Q: What does r²SCAN+rVV10 give for the hydroxyl-covered (111) facet of bixbyite-structured Y2O3 carrying 3.1 bridged OH groups per square nanometer, after taking up 3.1 HF per square nanometer (in-plane supercell area: 1.94 nm2) (remark: a rebuilt layer, which a real surface needn't reach; from a provisional projection)?
A: The mean ICOHP in the starting surface of the oxygen–yttrium back bonds that remain intact, surface O subsequently bonded to 1 added H is -4.35 eV and the final-state average ICOHP of the unbroken back bonds to Y of surface O atoms having 1 added H neighbours is -2.56 eV.

Task: estimate the LAK on r²SCAN geometries result for an O atom (of a hydroxyl; neighbours Zn at 1.97 Å (which has 4 O), Ga at 2.21 Å (5 O), In at 2.25 Å (6 O); H at 0.968 Å; 0.97 Å from the defect) at interstitial H (charge +1; as a hydroxyl; nearest metals Zn at 2.5 Å, Ga at 2.7 Å, In at 2.8 Å, Zn at 2.9 Å and Zn at 3.0 Å) in reduced-density amorphous InGaZnO4 (ρ = 5.53 g cm⁻³) (remark: such values missed their lab check; a learned potential made the glass).
Answer: ¹⁷O NMR quadrupolar coupling parameter C_Q -6.96 MHz and quadrupolar asymmetry 0.27

Task: estimate the r²SCAN+rVV10 result for a free-standing (001) film of 2 cation layers cut from polar orthorhombic (Pca21) HfO2 (polar axis c, with 1 × (F⁻ added on the positive face and O replaced by F on the negative face) per 26 Å² cell, faces named by its polarization as cut) (remark: not checked against measurements; the film left that phase as it relaxed, and what it became depends on the search).
Answer: mean bond length of F bound to 1 cation (at the polarization's positive face) 1.90 Å, mean Bader charge of F bound to 1 cation (at the polarization's positive face) -0.69 e, average bond length d_avg of O coordinated to 2 metal atoms at the surface with positive polarization charge 1.95 Å, mean Bader charge of 2-coordinate oxygen at the positively polarised face -1.20 e, average bond length d_avg of O coordinated to 3 metal atoms at the surface with positive polarization charge 2.15 Å and mean Bader charge of 3-coordinate oxygen at the positively polarised face -1.26 e

Q: What does a collision-limit estimate on CCSD(T)//PBE0-D3(BJ) give for the gas-phase reaction Zr(MeCp)Et3 → Zr(MeCp)Et2 + Et (remark: not checked against measurements)?
A: The upper limit of log10 k∞ (k∞ in s⁻¹) at 200 °C is -9.5, the upper limit of log10 k∞ (k∞ in s⁻¹) at 300 °C is -4.4 and the upper limit of log10 k∞ (k∞ in s⁻¹) at 400 °C is -0.8.